Calculated properties

Task: estimate the LAK on r2SCAN geometries result for an O atom (bonded to 1 In, 1 Ga and 2 Zn; 2.93 Å from the defect) at interstitial H (charge -1; as a hydroxyl; nearest metals Ga at 2.4 Å, Zn at 2.5 Å, In at 3.1 Å, Ga at 3.4 Å and Zn at 3.6 Å) in amorphous InGaZnO4 of low density (5.53 g/cm³) (remark: such values missed their lab check; a learned potential made the glass; metals trap two of the electrons, and in HSE06 such forms are almost never as stable as charge +1; includes a lasting rearrangement of the glass).
Answer: ¹⁷O NMR quadrupolar coupling parameter C_Q -2.16 MHz